DFT results

PBEsol on HSE06 geometries gives a silicon atom occupying a hafnium lattice site neighboring interstitial copper in monoclinic HfO2 (charge 0, spin 1/2, about C1 symmetry, nucleus: O with 1 Cu at 2.02 Å and 3 Hf at 2.13 to 2.22 Å, 2.02 Å from the atom with the most spin) a ¹⁷O A_iso of -34.3 MHz, an anisotropic ¹⁷O hyperfine coupling constant b (A∥ = a + 2b) of -8.35 MHz, a C_Q(¹⁷O) of -1.56 MHz and a net spin within the atom's Voronoi cell of 0.057 electrons.